formula, case, theory, remark, result
gaseous InH3(py), name: trihydrido(pyridine)indium, CCSD(T)//ωB97X-D3(BJ), not checked against measurements, vertical ionization energy 9.28 eV; adiabatic ionization energy (the cation is in loosely held pieces) 7.49 eV; vertical electron affinity 0.11 eV; adiabatic electron affinity 0.59 eV; anion vertical detachment energy 0.78 eV
gaseous As(tBu)Cl2, name: (tert-butyl)dichloroarsine, ωB97M-V//ωB97X-D3(BJ), -, vertical ionization energy 9.31 eV
gaseous SiCl2(NH3), name: amminedichlorosilicon, PBE0-D3(BJ)//ωB97X-D3(BJ), not checked against measurements, vertical ionization energy 8.44 eV; adiabatic ionization energy 7.64 eV; adiabatic electron affinity (the anion is in loosely held pieces) 0.63 eV; anion vertical detachment energy (the anion is in loosely held pieces) 1.79 eV
gaseous SnMe3(dmp), name: (3-dimethylaminopropyl)trimethyltin, r²SCAN-D4//ωB97X-D3(BJ), not checked against measurements, vertical ionization energy 7.58 eV; adiabatic ionization energy (the cation is rearranged) 6.91 eV
gaseous SnCl2(thf), name: dichloro(tetrahydrofuran)tin, ωB97M-V//ωB97X-D3(BJ), not checked against measurements, vertical ionization energy 9.09 eV; adiabatic ionization energy 8.54 eV; adiabatic electron affinity (the anion is in loosely held pieces) 1.05 eV; anion vertical detachment energy (the anion is in loosely held pieces) 1.97 eV
gaseous AlH2(SH), name: dihydrido(sulfanyl)aluminium, CCSD(T)//ωB97X-D3(BJ), not checked against measurements, vertical ionization energy 10.31 eV; adiabatic ionization energy 9.76 eV; adiabatic electron affinity 0.44 eV; anion vertical detachment energy 1.26 eV
gaseous MoCl4(NH2), name: amidotetrachloromolybdenum, PBE0-D3(BJ)//ωB97X-D3(BJ), not checked against measurements, vertical ionization energy 9.09 eV; adiabatic ionization energy 8.94 eV; vertical electron affinity 3.35 eV; adiabatic electron affinity 3.64 eV; anion vertical detachment energy 3.84 eV
gaseous Ru(OMe)3, name: trimethoxoruthenium, B2GP-PLYP-D3(BJ)//ωB97X-D3(BJ), not checked against measurements, vertical ionization energy 7.64 eV; adiabatic ionization energy 7.36 eV; vertical electron affinity 0.81 eV
gaseous TiF4, name: titanium tetrafluoride, r²SCAN-D4//ωB97X-D3(BJ), -, vertical ionization energy 14.33 eV
gaseous Zr(SH)2, name: bis(sulfanyl)zirconium, B2GP-PLYP-D3(BJ)//ωB97X-D3(BJ), not checked against measurements; a ground state's spin is unsure, vertical ionization energy 7.04 eV; adiabatic ionization energy 6.75 eV; adiabatic electron affinity 1.43 eV
gaseous PhNO2, name: nitrobenzene, CCSD(T)//ωB97X-D3(BJ), -, vertical ionization energy 10.13 eV; adiabatic ionization energy 9.89 eV; adiabatic electron affinity 0.96 eV
gaseous GeMe3Cl, name: chlorotrimethylgermane, B2GP-PLYP-D3(BJ)//ωB97X-D3(BJ), not checked against measurements, vertical ionization energy 10.22 eV; adiabatic ionization energy 9.50 eV